| Compound | Symmetry | System | Functional | Remark | Result |
|---|---|---|---|---|---|
| amorphous SiO₂ surface carrying 4.1 × 10¹⁴ OH/cm² | - | band of the Si-O stretch of O bonded to Hf and Si (one mode per cell) at the reacting site before the step O-H* + O-HfCl3* → (O)2HfCl2* + HCl (earlier: HfCl4 binds at O-H and loses Cl as HCl), cell area 1.5 nm² | DFT-PBEsol | not checked against measurements; one small patch, and a learned potential made the glass; rough, from few k-points | absolute IR intensity A per cell (E ∥ surface, both directions summed) 510 km/mol |
| gaseous PdCl2(tmeda) | - | name: dichloro(tetramethylethylenediamine)palladium | G0W0@ωB97X-D3(BJ)//ωB97X-D3(BJ) | not checked against measurements | vertical ionization energy from occupied level 13 (counted from the HOMO, degenerate levels as one) 14.9 eV; vertical ionization energy from occupied level 14 (counted from the HOMO, degenerate levels as one) 15.2 eV; vertical ionization energy from occupied level 15 (counted from the HOMO, degenerate levels as one) 16.1 eV; vertical ionization energy from occupied level 16 (counted from the HOMO, degenerate levels as one) 16.7 eV; vertical ionization energy from occupied level 17 (counted from the HOMO, degenerate levels as one) 17.2 eV; vertical ionization energy from occupied level 18 (counted from the HOMO, degenerate levels as one) 17.9 eV |
| quartz-type germanium dioxide | - | Al–Al complex (Al_Ge–Al_Ge), charge -1, spin 1/2, about C1 symmetry, nucleus: Ge with 4 O at 1.70 to 1.75 Å, 3.66 Å from the atom with the most spin | PBEsol on HSE06 geometries | the isotropic part lacks core polarization | isotropic ⁷³Ge hyperfine constant 1.76 MHz; uniaxial part (A∥ − A_iso)/2 of the Ge-73 hyperfine tensor -0.12 MHz |
| Ta3N5 | Cmcm | Pd on Ta's site, on the 4c site with 6 N neighbours at a mean 2.08 Å | DFT-HSE06 | - | Pd–N nearest-neighbour bond length for charge -3 1.95 Å; Δr(Pd) from the lattice site, q = -3 0.24 Å |
| AlN, layered hexagonal, buckling suppressed by constraint, cation-site dopants Mg (12.5%) and Ge (12.5%) | - | 0 GPa, Al₃₆Mg₆Ge₆N₄₈ quasirandom supercell, single configuration | r2SCAN+rVV10 | not checked against measurements | lattice constant a 3.320 Å; lattice parameter c 4.203 Å |
| elementary step *SiHBr₂ → *SiBr₂ + *H over Sc/Si-terminated ScSi(010) (lattice parameters ordered c < a < b) | - | - | harmonic transition-state theory on rev-vdW-DF2 | this method missed its lab check on barriers; an adsorbate has partly split; only an estimate, as no saddle converged | log10 of the forward rate constant in s⁻¹ at 200 °C 11.8; log10 of the forward rate constant in s⁻¹ at 300 °C 12.1; log10 of the forward rate constant in s⁻¹ at 400 °C 12.3 |
| the gas-phase dissociation Fe(dmbd)(CO)3 → Fe(dmbd)(CO)2 + CO | - | dmbd: 2,3-dimethylbutadiene | PBE0-D3(BJ)//ωB97X-D3(BJ) | not checked against measurements; the double hybrid and the other functionals disagree; a ground state's spin is unsure | bond cleavage energy at 0 K 1.83 eV |
| amorphous InGaZnO_x (In/Ga/Zn molar ratio 1/3/2) | - | In atom (bonded to 6 O; 3.98 Å from the defect) at interstitial H (charge -1; as H on metal; nearest metals Zn at 1.7 Å, Zn at 1.7 Å, Ga at 2.6 Å, Ga at 3.0 Å and Zn at 3.6 Å) | DFT-r2SCAN | not checked against measurements; a learned potential made the glass; usually not the lowest form at this charge; without the cell's charged background, about 0.2 eV higher per unit of positive charge; with the core hole its sign may differ | initial-state contribution to the In 1s binding energy shift from the average over In atoms in the defect-free film -0.15 eV; initial-state contribution to the In 1s binding energy shift, referenced to the same atom with no defect present 0.08 eV |
| hafnium oxide | Pca2₁ | Mg–Si complex (Mg_Hf–Si_Hf), charge -1, spin 1/2, about C1 symmetry, nucleus: Hf with 7 O at 2.03 to 2.44 Å, 2.44 Å from the atom with the most spin | r2SCAN on HSE06 geometries | this charge is never the stable one; the electron may be partly the host's own | Voronoi atomic spin population ρ -0.004 electrons |
| H₃O⁺-assisted cleavage of the Si–O bond by HF in water for the Si(GeH₃)₃-OH cluster model of SiGe | - | associative route in 1 M pre-associated etchant with 3 extra explicit solvent waters | PBE0-D3(BJ)/SMD//B3LYP-D4 | this method missed its lab check | G_rel of the reactant complex (RC) at 25 °C, with the infinitely separated reactants set to zero 13.8 kJ mol⁻¹; Gibbs free energy of the first transition state (Si-F bond formation and H transfer) relative to the separated reactants at 25 °C 45.2 kJ mol⁻¹; Gibbs free energy change for forming the intermediate adduct from the separated reactants at 25 °C 42.6 kJ mol⁻¹; Gibbs free energy change from the separated reactants to the product complex at 25 °C 10.0 kJ mol⁻¹ |
| diamond cubic Si | Fd-3m | Bi on Si's site next to interstitial Ni, net spin 0 μB at charge +1 and 1 μB at charge 0 | HISS | the pair isn't bound at some charges; depends on the cell's size; such values missed their lab check | Franck–Condon energy EFC in final charge state +1, from the ground-state geometry of initial charge state 0 0.02 eV; HR factor, q = +1, starting at the q = 0 geometry 0.72; effective vibrational energy ħΩ of the charge +1 state along the +1/0 configuration coordinate 29 meV; Franck–Condon energy EFC in final charge state 0, from the ground-state geometry of initial charge state +1 0.02 eV; HR factor, q = 0, starting at the q = +1 geometry 0.67; effective vibrational energy ħΩ of the charge 0 state along the +1/0 configuration coordinate 26 meV |
| oxygen vacancy near the HfO₂/GaAs(110) interface | - | 5.4 Å into the amorphous HfO2 from interface 1, the upper (110) face of GaAs against HfO2, at a site bonded to 3 Hf, Fermi level at the VBM of GaAs, against O2 molecules | DFT-r2SCAN | one site in one model; not checked against measurements | E_f (q = +1) 5.93 eV; E_f (q = 0) 6.76 eV |
| dinickel silicide | Pnma | Co₂Si-type phase, lattice parameters b < a < c, shear deformation in the (010)[001] system with relaxation of the other stresses | DFT-PBEsol | - | true shear stress at a shear strain of 1.4% 0.89 GPa; true shear stress at a shear strain of 3.5% 2.21 GPa; true shear stress at a shear strain of 7% 4.10 GPa; true shear stress at a shear strain of 10.5% 5.35 GPa; true shear stress at a shear strain of 14% 5.82 GPa; true shear stress at a shear strain of 17.5% 6.10 GPa |
| indium nitride | P6₃mc | WZ, [2-1-10] tension, other σij = 0 | DFT-PBEsol | not checked against measurements | critical engineering strain εc at peak tensile stress 18.9 % |
| SrZrO₃ in the perovskite structure with 1 vacant Sr site and 1 vacant O site for every 8 formula units | - | configuration: lowest-energy found, stress: none, space group: Pm | r2SCAN+rVV10 | not checked against measurements | effective coordination number (ECoN) of Zr 5.7; max. Zr displacement from ideal site 0.19 Å; max. O displacement from ideal site 0.67 Å |
| Ti₂AlN | P6₃/mmc | Be diffusion via vacancies, substituting for Al, as a complex with a vacant Al site | PBEsol on r2SCAN geometries | the same calculation in r2SCAN missed its lab check | activation energy for diffusion with a frozen-in vacancy concentration 0.83 eV |
| pristine Ru(0001) slab | - | gain peak (mostly the umbrella of CH3 bonded to Si) in the infrared difference spectrum (after less before, reacting groups only, field normal to the surface, 20 cm-1 line width) of the step SiHMe3 → SiMe3* + H*, cell area 1.0 nm² | r2SCAN+rVV10 | such values missed their lab check in r2SCAN+rVV10; the product may have lower forms | harm. freq. 1240 cm^-1 |
| TiN | Fm-3m | cleavage through a sheet of Zr on Ti sites in the (100) plane, 2.79 Zr per nm² or 1 per 4 primitive cells of the plane, neutral cell, cut between atomic planes 2.12 Å apart, with Ti and N outermost on both sides | RPBE on rescaled r2SCAN geometries | not checked against measurements | W_sep(with Zr) − W_sep(pure) per Zr atom for rigid cleavage -0.45 eV; maximum traction under rigid separation (estimated at the r2SCAN peak-traction opening) 24.9 GPa; relative change in cohesive strength vs. the pure crystal (estimated at the r2SCAN peak-stress separation) -7.7 % |
| gaseous MnCp(CO)(SMe2) | - | name: carbonyl(cyclopentadienyl)(dimethyl sulfide)manganese | G0W0@ωB97X-D3(BJ)//ωB97X-D3(BJ) | not checked against measurements | vertical ionization energy from occupied level 19 (counted from the HOMO, degenerate levels as one) 14.9 eV; vertical ionization energy from occupied level 20 (counted from the HOMO, degenerate levels as one) 15.3 eV; vertical ionization energy from occupied level 21 (counted from the HOMO, degenerate levels as one) 15.9 eV; vertical ionization energy from occupied level 22 (counted from the HOMO, degenerate levels as one) 17.2 eV; vertical ionization energy from occupied level 23 (counted from the HOMO, degenerate levels as one) 17.3 eV; vertical ionization energy from occupied level 24 (counted from the HOMO, degenerate levels as one) 17.7 eV |
| zinc-blende boron nitride | - | antisite B on the N sublattice (B_N), charge q = 0, electron spin 1, symmetry ≈ Cs | DFT-HSE06 | the ground state is unsure | total spin population on the B atoms 1.53 electrons; total spin population on the N atoms 0.47 electrons |
| the transition state of the gas-phase silylation W((CH3)3CN)2(N(CH3)2)2 + Si2H6 → W((CH3)3CN)2(N(CH3)2)(SiH3) + SiH3N(CH3)2 | - | singlet path | ωB97X-D3(BJ) | - | forming Si–N bond length 1.93 Å; MBO of the forming Si–N bond 0.64 |
| reaction of the F⁻ anion with InF₂(H₂O)–OIn(OH)₂(H₂O) (model compound for In₂O₃) that cleaves the In–O linkage in water | - | pathway other than the lowest located, new ligand first coordinates at the metal center, 3 additional waters treated explicitly, 1 molar etchant | PBE0-D3(BJ)/SMD//B3LYP-D4 | this method missed its lab check; the metal has fewer neighbors than in many solids, so may react far more easily than its film; the metal may hold too few waters; ωB97M-V's barriers on metals are below measured ones; forms with a further bridge, which can be much lower, were left out | effective activation Gibbs energy at 25 °C (maximum rise above the lowest preceding minimum, reactants included) 61.2 kJ mol⁻¹ |
| pristine InP(110) | - | recoil ejection of P from the surface, PKA: P, 3 P-In bonds to the surface, depth 0.01 Å below the highest atom, recoil energy 7.278 eV at polar angle 25° from the outward normal, random unblocked azimuth, 1.47 nm² cell, 0 K, single MD trajectory | r2SCAN molecular dynamics | - | spin moment inside the atomic spheres of the phosphorus at 109.46 fs 1.16 μB |
| product complex (PC) for NbHF₄ + H₂ → NbH₂F₃ + HF (protolysis, gas phase) | - | S = 0 | PBE0-D3(BJ)//ωB97X-D3(BJ) | not checked against measurements | 298 K enthalpy referenced to the isolated reactants 128.5 kJ mol⁻¹ |
| hafnium silicate | I4₁/amd | Ti–vacancy complex (Ti_Hf–V_Si), charge -1, spin 1/2, about C2v symmetry, nucleus: Hf with 8 O at 2.12 to 2.18 Å, 2.14 Å from the atom with the most spin | PBEsol on HSE06 geometries | the isotropic part lacks core polarization | ¹⁷⁷Hf Fermi contact hyperfine interaction -9.00 MHz; axial part (A∥ − A_iso)/2 of the ¹⁷⁷Hf hyperfine tensor 0.48 MHz |
| amorphous In-Ga-Zn oxide (In:Ga:Zn = 3:2:1) | - | Ga atom (bonded to 4 O; 3.93 Å from the defect) at interstitial H (charge +1; as a hydroxyl; nearest metals Ga at 2.3 Å, Zn at 2.5 Å, Ga at 2.7 Å, In at 2.7 Å and Ga at 3.0 Å) | DFT-r2SCAN | such values missed their lab check; a learned potential made the glass | C_Q(⁷¹Ga) -18.0 MHz; asymmetry ηQ of the quadrupole coupling tensor 0.19 |
| amorphous InGaZnO_x (In/Ga/Zn molar ratio 2/1/1) | - | O atom (bonded to 4 In; 3.39 Å from the defect) at interstitial H (charge -1; as H on metal; nearest metals In at 1.8 Å, In at 2.1 Å, In at 2.8 Å, Ga at 3.1 Å and In at 3.2 Å) | LAK on r2SCAN geometries | such values missed their lab check; a learned potential made the glass; usually not the lowest form at this charge | ¹⁷O quadrupole coupling C_Q (eQV_zz/h) -2.37 MHz |
| gas-phase ligand exchange Ir(acac)(cod) + Al(CH3)3 → Ir(CH3)(cod) + Al(acac)(CH3)2 | - | acac: acetylacetonate, cod: 1,5-cyclooctadiene | ωB97X-D3(BJ) | - | d(Al–O) of the new bond in the second product 1.85 Å; MBO of the newly formed Al–O bond in product 2 1.34; Al Hirshfeld charge (product 2) 0.50 e |
| monoclinic (P21/c) HfO2 with La on 3.12% of the cation sites and V on 3.12% of the cation sites | - | stress-free, one quasi-random Hf30LaVO64 cell | DFT-HSE06 | not checked against measurements | average high-frequency dielectric constant ε∞ 4.34 |
| near-interfacial O_i defect in a SiO₂/Si₃N₄ stack | - | 1.4 Å from interface 2 in a-Si₃N₄, bonded to 2 Si for q = +2 and to 2 Si for q = -2 | DFT-HSE06 | one site in one model; includes a wider rearrangement of the stack; its depth differs with its charge; this method missed its lab check | U_eff = E(q+1) + E(q−1) − 2E(q) at q = 0 1.53 eV |
| wurtzite gallium nitride | - | B–Mn complex (B_Ga–Mn_Ga), charge -1, spin 5/2, about C1 symmetry, nucleus: B with 4 N at 1.58 to 1.70 Å, part of the defect, 3.13 Å from the atom with the most spin | DFT-HSE06 | in a test radical the isotropic part was over 25% off the all-electron value | principal ¹¹B hyperfine coupling constant of smallest magnitude 1.00 MHz; intermediate-magnitude principal value of the ¹¹B hyperfine tensor 1.12 MHz; principal ¹¹B hyperfine coupling constant with the largest absolute value 3.48 MHz; core contribution to A_iso(¹¹B) -0.06 MHz |
| β-Si₃N₄(0001) functionalized with NH₂ at 6.0/nm² and NH at 6.0/nm² | - | band of the Si-N stretch of NH bonded to Ru and Si (one mode per cell) at the reacting site after the step N-H* + RuCp2 → N-Ru(C5H5)* + CpH, cell area 1.5 nm² | r2SCAN+rVV10 | such values missed their lab check in r2SCAN+rVV10; the product may have lower forms | harm. freq. 888 cm^-1 |